Computed values

[DFT (PBEsol)] P diffusion along the (21-31) twin boundary in hcp Ru (remark: the same calculation in r2SCAN missed its lab check): migration energy of the P interstitial or interstitialcy along [-12-1-3] = 1.59 eV, migration barrier of the P interstitial or interstitialcy (in the plane, perpendicular to [-12-1-3]) = 2.29 eV